Calculated properties

According to r2SCAN, V dopant on the Si sublattice at the C-core Lomer dislocation (pure edge) in SiC (F-43m, no. 216) (Burgers vector 1/2⟨110⟩, line along ⟨110⟩, glide plane (001), core structure: 5/7 ring, one defect per 12.3 Å of line) (remark: the crystal between the cell's cores is strongly sheared) has a V nearest-neighbour distance at the dislocation core (q = 0) of 2.01 Å, a q_Löwdin(V) at the dislocation core, defect charge q = 0 of 1.17 e, a Hirshfeld-projected atomic moment of vanadium at the dislocation core for defect charge 0 of 1.02 Bohr magnetons, a distance of the lowest-energy site from the dislocation core centre, charge state 0 of 3.1 Å and an excess Voronoi cell volume in the defect-free core at its preferred segregation site (charge state 0) of 19.8 %.